Task: estimate the MACE-MPA-0 (machine-learned potential) result for Ga3InZn4Zr8 (space group #71) (remark: doubtful).
Answer: energy of mixing ΔE_mix (reference states: Zr2ZnIn and Zr2ZnGa, both in space group I4/mmm) 2.763 meV atom⁻¹